We ran DFT-r2SCAN on Bi₇Cu₈GeS₁₆ (Pm) and found that its rigidity modulus is 25 GPa and its E-modulus is 65 GPa. When PdIn₂O₄ (Immm) is calculated with DFT-HSE06, the calculated energy gap is 1.1 eV. We ran r²SCAN+rVV10 on the (401̄) surface of arsenic triselenide (C2/m) and found that its γ_surf is 0.3 J/m². When the (210) surface of TaCr₂ (Fd3̄m) (NSP calculation) is calculated with DFT-r2SCAN, the γ_surf is 3.6 J/m².